Calculated properties

H2HgNCl (space group Pmma)
functional: r2SCAN+D3(BJ)
atomic volume: 15 Å³/atom

Ti4Nb4Ir (space group I4/mmm)
functional: SevenNet-l3i5 (machine-learned potential)
wavenumber of the lowest-lying optical phonon at the Brillouin zone centre (negative if imaginary): 69.17 cm⁻¹

Ga2Al2Te3Se3 (space group P1)
functional: sX-LDA
calculated energy band gap: 1.0 eV

La3InO6 (space group Cmc21), substitutional As impurity at the O site (As_{O}) (site 4 of 4), 1 in every 24 substituted
functional: SevenNet-0 (machine-learned potential)
ΔE_sub: 5.0 eV

SrMg2InGe (space group I4mm), (100) surface, 9.1 Å film
functional: HSE
remark: doubtful
E_vac − EF: 3.3 eV

YCu4Zn2 (space group I4/mmm), (101) surface, 7.8 Å film
functional: vdW-DF3-opt1
DOS near EF (about ±0.2 eV): 0.547 states/eV per atom

YbNi2P2 (space group I4/mmm), (100) surface, 7.7 Å film
functional: r2SCAN+rVV10
E_vac − EF: 4.0 eV

argyrodite Li6PO5Cl, neutral Cl interstitial (Cl_{i}), periodic cell with 52 atoms
functional: BEEF-vdW
total spin moment per cell: 1 Bohr magnetons
maximum atom-resolved spin moment: 0.360 Bohr magnetons

LaYAu4 (space group P4/mmm)
functional: r2SCAN+rVV10
DOS near EF (about ±0.2 eV): 0.440 states/eV per atom

CoNi2Se4 (space group C2/m), (010) surface plane, thickness t = 7.2 Å
functional: MACE-MPA-0 (machine-learned potential)
surface energy per unit area: 0.5 J m⁻²

HfTi2VSe8 (space group P2/m)
functional: GGA-PBEsol
net magnetic moment μ: 0.1 μB/atom

In6Al2N5P3 (space group Cm), neutral N interstitial (N_{i}), periodic cell with 32 atoms
functional: DFT-LDA
DOS near EF (about ±0.4 eV): 0.135 states/eV per atom

Zr4NbN4 (space group I4/m), (100) surface plane, thickness t = 3.5 Å
functional: HSE
E_vac − EF: 2.7 eV

RhAl8 (space group I4/mmm), (100) surface plane, thickness t = 8.4 Å
functional: r2SCAN+SOC
E_vac − EF: 4.0 eV

YRh3Cu2 (space group P6/mmm), substitutional Hf impurity at the Y site (Hf_{Y}), 1 in every 6 substituted
functional: GGA-PBEsol
remark: doubtful: the cell's symmetry or starting geometry may have kept it from a lower structure
ΔE_sub: 1.3 eV

Mg6AuBi2 (space group P-62m), neutral Bi antisite on the Mg site (Bi_{Mg}) (10-fold site), 27-atom supercell, elemental reference states
functional: PET-OMAD-S (machine-learned potential)
E_f: 1.0 eV